Simulation summary

Formula  System  Functional  Remark  Result
gaseous BMe(NEtMe)  name: (ethylmethylamido)(methyl)boron  ωB97X-D3(BJ)  -  Hirshfeld charge on the B atom 0.06 e; Hirshfeld charge on the methyl ligand -0.07 e; Hirshfeld charge on the ethylmethylamido ligand 0.01 e; Hirshfeld spin population on the B atom 0.75; Hirshfeld spin population on the methyl ligand 0.12; Hirshfeld spin population on the ethylmethylamido ligand 0.13
gaseous B(AsH3)⁻  triplet, in loosely held pieces, anion of: (arsine)boron  ωB97X-D3(BJ)  -  Hirshfeld charge on the B atom -0.52 e; Hirshfeld spin population on the B atom 1.30
gaseous BMe(NH3)  name: ammine(methyl)boron  ωB97X-D3(BJ)  -  Hirshfeld charge on the B atom -0.22 e; Hirshfeld charge on the methyl ligand -0.13 e; Hirshfeld charge on the ammine ligand 0.35 e
gaseous BCl(OtBu)⁻  singlet, in loosely held pieces, anion of: (tert-butoxo)chloroboron  ωB97X-D3(BJ)  -  Hirshfeld charge on the B atom -0.11 e; Hirshfeld charge on the Cl atom -0.76 e
gaseous BHFCl  name: chlorofluoroborane  ωB97X-D3(BJ)  -  Hirshfeld charge on the B atom 0.25 e; Hirshfeld charge on the H atom -0.04 e; Hirshfeld charge on the F atom -0.14 e; Hirshfeld charge on the Cl atom -0.07 e
gaseous BMe2Cl⁻  doublet, anion of: chlorodimethylborane  ωB97X-D3(BJ)  the ion is at best metastable  Hirshfeld charge on the B atom -0.15 e; Hirshfeld charge on each methyl ligand -0.27 e; Hirshfeld charge on the Cl atom -0.31 e; Hirshfeld spin population on the B atom 0.63; Hirshfeld spin population on each methyl ligand 0.14; Hirshfeld spin population on the Cl atom 0.09
gaseous BMe2(NSi2H6)  name: (disilylamino)dimethylborane  ωB97X-D3(BJ)  -  Hirshfeld charge on the B atom 0.20 e; Hirshfeld charge on each methyl ligand -0.05 e; Hirshfeld charge on the disilylamido ligand -0.11 e
gaseous BH2Ph⁺  doublet, cation of: phenylborane  ωB97X-D3(BJ)  -  Hirshfeld charge on the B atom 0.26 e; Hirshfeld charge on each lone H on the central B 0.00 e; Hirshfeld charge on the phenyl ligand 0.75 e; Hirshfeld spin population on the B atom 0.04; Hirshfeld spin population on each lone H on the central B 0.03; Hirshfeld spin population on the phenyl ligand 0.90
gaseous BH2(OH)  name: hydroxyborane  ωB97X-D3(BJ)  -  Hirshfeld charge on the B atom 0.20 e; Hirshfeld charge on each lone H on the central B -0.06 e; Hirshfeld charge on the hydroxo ligand -0.07 e
gaseous BMe2(NEt2)  name: (diethylamino)dimethylborane  ωB97X-D3(BJ)  -  Hirshfeld charge on the B atom 0.16 e; Hirshfeld charge on each methyl ligand -0.09 e; Hirshfeld charge on the diethylamido ligand 0.01 e
gaseous BFCl2  name: dichlorofluoroborane  ωB97X-D3(BJ)  -  Hirshfeld charge on the B atom 0.25 e; Hirshfeld charge on the F atom -0.13 e; Hirshfeld charge on each Cl atom -0.06 e
gaseous BMe3(PH3)  name: trimethyl(phosphine)boron  ωB97X-D3(BJ)  -  Hirshfeld charge on the B atom 0.01 e; Hirshfeld charge on each methyl ligand -0.12 e; Hirshfeld charge on the phosphine ligand 0.36 e